Calculated properties

crystal	space group	method	bulk modulus B [GPa]	observed
BiNb3(PO4)6	R3	r²SCAN	56	-
Sr3Zn4Ge4	Immm	r²SCAN	57	-
intermetallic ZrIr2Cu	P4/mmm	r²SCAN	235	-
ZrRhPdGa	I-4m2	r²SCAN	179	-
intermetallic Mg2PtGa3	P63/mmc	r²SCAN	101	-
calcium magnesium fluoride (CaMgF4)	C2/c	r²SCAN	85	-
titanium vanadium germanide (Ti3V2Ge3)	P63/mcm	r²SCAN	145	-
rock-salt barium monotelluride	Fm-3m	r²SCAN+rVV10	32	bulk modulus = 35.8 GPa
Na2MnCl6	R-3	r²SCAN+U+rVV10	18	-
scandium zirconium oxide (Sc2Zr8O19)	P-4m2	r²SCAN	206	-
intermetallic YMg4Au2	P42/mnm	r²SCAN	58	-
C6H14ClGdN10O7	P-1	r²SCAN+rVV10	22	-
intermetallic Ca2MgZn3Sn4	P-4m2	r²SCAN	53	-
copper gallium chloride (CuGaCl4)	P-42c	r²SCAN	14	-
Sc4MnRh5	P4/mmm	r²SCAN	154	-
barium iron sulfide (Ba7Fe6S14)	C2/c	r²SCAN+rVV10	44	-
VMnRu2	P4/mmm	r²SCAN	240	-
ilmenite-type lithium metatantalate	-	r²SCAN	93	LiTaO3 (R3c): bulk modulus = 124.6 GPa (single crystal, 298 K, constant E, Reuss value from measured single-crystal elastic constants)
barium dysprosium copper oxide (BaDy2CuO5)	Pnma	r²SCAN	136	-
ordered SiSe0.5S1.5	Cm	r²SCAN+rVV10	16	-
rhodium copper indium boride (Rh2CuInB)	P4/mmm	r²SCAN	189	-
erbium osmium boride (ErOsB4)	Pbam	r²SCAN	251	-
BaCu2Ge2O7	Pnma	r²SCAN	83	-
Ti4AlCO2	P63/mmc	r²SCAN	193	-
samarium gallium antimonide (SmGaSb2)	C2221	r²SCAN+rVV10	69	-
Ba3InSe4Br	I4/mcm	r²SCAN+rVV10	38	-
barium copper fluoride (Ba6Cu11F34)	P-1	r²SCAN	59	-
LaTeF	P-6m2	r²SCAN	74	-
calcium copper gold phosphide (CaCuAuP)	P4/nmm	r²SCAN	78	-
intermetallic MgRhAu	Cm	r²SCAN	142	-
Ba2La4Sb3O2	I4/mmm	r²SCAN+rVV10	56	-
intermetallic WPd12In3	P4/mmm	r²SCAN	173	-